Computed values

## the reaction NH3* → NH2* + H* on Ru(10-15) precovered with 1.8 PhEt per nm², 1.69 nm² cell, PhEt: ethylbenzene
optB88-vdW//rev-vdW-DF2 results
remark: the same calculation in rev-vdW-DF2 missed its lab check on clean surfaces' barriers
transition-state energy relative to the adsorbed reactant: 1.07 eV
reverse activation barrier from the separately adsorbed products: 1.82 eV

## reaction HCOOH* → COOH* + H* on Rh(111) precovered with 1.3 hfac per nm², 1.57 nm² cell, hfac: hexafluoroacetylacetonate
rev-vdW-DF2 results
remark: this method missed its lab check on clean surfaces' barriers
transition-state energy relative to the adsorbed reactant: 0.46 eV
reverse activation barrier from the separately adsorbed products: 1.08 eV

## AlH(CH3)(ads) → Al(CH3)(ads) + H(ads) on RuAl(110) with mixed Al/Ru termination
rev-vdW-DF2 results
remark: this method missed its lab check; the top lies below the separated reactants or products
transition-state energy relative to the adsorbed reactant: 0.05 eV

## cleavage of CH2CH* into CH2C* and H* on Al/Cu-terminated η2-CuAl(001) (setting with b shortest and a longest)
RPBE//rev-vdW-DF2 results
transition-state energy relative to the adsorbed reactant: 1.59 eV